Simulation summary

rutile SnO2, nitrogen substitutional on oxygen adjacent to a nitrogen substitutional on oxygen, charge +2, spin 1, about C1 symmetry, nucleus: Sn with 4 O at 1.94 to 2.08 Å and 2 N at 2.12 to 2.41 Å, 2.12 Å from the atom with the most spin
functional: HSE
remark: the isotropic part lacks core polarization
A(¹¹⁹Sn) principal value (smallest in magnitude): -89.7 MHz
¹¹⁹Sn HFC tensor principal value (second largest in magnitude): -104 MHz
largest-magnitude principal value of the ¹¹⁹Sn hyperfine tensor: -171 MHz